DFT results

When HCO* on F-precovered Rh(111), 11.9 F nm⁻² (surface cell area 1.01 nm²) is calculated with RPBE//rev-vdW-DF2 (remark: the same calculation in rev-vdW-DF2 missed its lab check on clean surfaces; an adsorbed state may be short-lived), the formation energy E_f with respect to gaseous CH4, H2O and H2 is 3.01 eV and the coverage-induced change in adsorption energy from the clean surface (positive if weaker) is 1.10 eV.

When CC(CF3)O on Ir(100) is calculated with optB88-vdW//rev-vdW-DF2 (remark: the same calculation in rev-vdW-DF2 missed its lab check), the ΔE_form (ref. CH4(g), H2O(g), HF(g), H2(g)) is 4.86 eV.